DFT (PBEsol) predicts that the (110) surface of LaTl5S4 (space group C2/m) (8.1 Å film) has an IP of 5.0 eV.
DFT (PBEsol) gives the (110) surface of Ga2PSb (space group I-42d) (12.3 Å film) an IP of 4.9 eV.
HSE12 gives RbBa2TaO5(100) surface (space group Immm, orthorhombic) (thickness t = 8.1 Å) an IP of 4.5 eV.
DFT (r2SCAN) predicts that ZnAlNO(100) surface (space group Pca2_1, orthorhombic) (thickness t = 5.5 Å) has an IP of 5.6 eV.
DFT (LDA) gives the (101) face of cadmium(II) selenide (CdSe) (space group P4_2/mnm, tetragonal) (thickness t = 11.2 Å) an IP of 5.9 eV. When CdSe (phase not stated) is measured, the ionisation energy is 6.62 eV (photothreshold).
DFT (PBEsol) gives the (100) surface of CsBi2F7 (space group Cmmm) (3.6 Å film) an IP of 6.9 eV.
HSEsol+SOC gives the (010) surface of Pb2Cd2S3Te (space group Cm) (6.1 Å film) an IP of 5.5 eV.
DFT (LDA) gives rock-salt strontium polonide(001) surface (thickness t = 10.1 Å) an IP of 4.9 eV.
DFT (r2SCAN) predicts that CdHg2SeTe2(100) surface (space group Cmc2_1, orthorhombic) (thickness t = 20.2 Å) has an IP of 5.4 eV.
DFT (LDA) gives the (110) surface of HfNH (space group F-43m) (10.4 Å film) an IP of 4.8 eV.
DFT (r2SCAN) predicts that LiTl2TiCl6(10-10) surface (space group R-3, rhombohedral) (thickness t = 8.0 Å) (remark: doubtful: the smearing may have much effect on the result) has an IP of 4.7 eV.
sX-LDA gives neutral V_I (site 2 of 2) in a sheet of zirconium(II) iodide (ZrI2) (supercell size: 36 atoms) (remark: doubtful) an IP of 4.2 eV.